Simulation summary

Within PET-MAD-S 1.6 (machine-learned potential), MgSc2Ge2 in P4/mbm is found to have a formation energy from the elements of -0.8 eV atom⁻¹.

SrCaBeP2 in Cmc21 was studied in DFT (PBEsol), where its reciprocal of the direction-averaged inverse hole effective mass equals 0.390 m_e.

Mg2Zn2STe3 in #160 was studied in DFT (LDA) (remark: doubtful: it includes the strain energy of another functional's geometry), where its formation energy from the elements equals -0.6 eV atom⁻¹.

Within hybrid DFT (HSE06), Mg2Al2FeS6 in C2/m (remark: doubtful) is found to have a theoretical bandgap energy of 2.5 eV.